First-principles data

formula  case  method  remark  Bader charge on the attacked La atom [e]  Bader charge of the leaving oxygen [e]  QTAIM charge of the molecule's N atom [e]  atoms-in-molecules (AIM) net charge of the transferred hydrogen [e]
amorphous-phase La₂Hf₂O₇  reaction La-O + NH3 → La-NH2 + H-O of one molecule with one La-O bond, at one 2.41 Å bond picked for a low transition state and for a low product, with the attacked La bonded to 6 O, and the leaving O to 1 Hf and 2 La at angles of 86° and 117° to the bond, at the transition state  r2SCAN+rVV10  a learned potential made the glass; other bonds change too  2.14  -1.34  -1.48  0.55